formula; space group; functional; remark; energy relative to the P42/mnm structure [meV/atom]
CSe2; P-3m1; hybrid DFT (HSE06); doubtful: it includes the strain energy of another functional's geometry; 877.7